With r2SCAN+rVV10, we obtain for Pb3Cu3(PO4)4 [C2/c] a volume per atom of 13.3 Å³ per atom.

Calculations on barium indium niobium nitride (BaInNb<sub>2</sub>N<sub>5</sub>) [Pnma] with r2SCAN yield a volume per atom of 16.2 Å³ per atom.

Calculations on copper chromium titanium oxide (Cu<sub>5</sub>Cr<sub>2</sub>TiO<sub>8</sub>) [C2/m] with r2SCAN+U yield a volume per atom of 11.3 Å³ per atom.

Calculations on nickel indium carbide (NiIn<sub>4</sub>C<sub>2</sub>) [P-3] with r2SCAN yield a volume per atom of 19.3 Å³ per atom.

With PBEsol, we obtain for niobium manganese phosphide (NbMnP) [Pnma] a volume per atom of 12.8 Å³ per atom.

With r2SCAN, we obtain for hafnium tantalum carbide (Hf<sub>2</sub>TaC<sub>3</sub>) [P6<sub>3</sub>/mmc] a volume per atom of 12.0 Å³ per atom.

With r2SCAN+rVV10, we obtain for InSbO<sub>3</sub> [P-43m] a volume per atom of 14.5 Å³ per atom.

With r2SCAN, we obtain for TaMnSi2 [Pbam] a volume per atom of 13.3 Å³ per atom.